Simulation summary

Ni6Pt5 in P1 | r2SCAN | E_form -0.09 eV atom⁻¹
Ga2O3 in Cc | HSE06 | E_form -1.86 eV atom⁻¹ [measured: Ga2O3 (C2/m): formation enthalpy = -259.9 kcal/mol (298 K)]